First-principles data

PBEsol run on orthorhombic CuPd2Ta [Fmmm] (remark: doubtful: it relaxed to a cell whose proportions differ from the given one's by over 8%) finished: formation enthalpy = -0.3 eV/atom
TM run on Cu2Ag [P63/mmc] (remark: doubtful: it includes the strain energy of another functional's geometry) finished: formation enthalpy = 0.2 eV/atom
r2SCAN run on tetragonal SnIn2Zr5 [I4/mmm] finished: formation enthalpy = -0.4 eV/atom
PBEsol run on cubic GaSc3O [Pm-3m] finished: formation enthalpy = -1.6 eV/atom
r2SCAN run on Zr5In2C3 [R-3m] finished: formation enthalpy = -0.9 eV/atom
MACE-MPA-0 (machine-learned potential) run on NpCuAsO [P4/nmm] finished: formation enthalpy = -1.5 eV/atom
PBEsol run on Pt2ZnSi2 [C2/m] finished: formation enthalpy = -0.5 eV/atom
SevenNet-l3i5+D3(BJ) (machine-learned potential) run on Na3SbS4 [I-43m] finished: formation enthalpy = -0.9 eV/atom
MACE-MPA-0 (machine-learned potential) run on Os2Co3Ge [P-3m1] finished: formation enthalpy = 0.2 eV/atom
r2SCAN run on hexagonal In4AuPdLa12 [P-62m] finished: formation enthalpy = -0.5 eV/atom
AM05 run on monoclinic Zn2KI5 [C2] finished: formation enthalpy = -0.9 eV/atom
SevenNet-0 (machine-learned potential) run on tetragonal CoRu3Mo4 [I4/mmm] finished: formation enthalpy = 0.0 eV/atom
PBEsol run on PdPt6Sn4 [P3m1] finished: formation enthalpy = -0.4 eV/atom
LAK run on W4CoP [P4/mcc] (remark: doubtful: it includes the strain energy of another functional's geometry) finished: formation enthalpy = 0.0 eV/atom
r2SCAN run on rhombohedral WLiNa2O3Cl3 [R3] finished: formation enthalpy = -2.0 eV/atom
MACE-MPA-0 (machine-learned potential) run on tetragonal In2CdGeAs4 [I-42m] finished: formation enthalpy = -0.2 eV/atom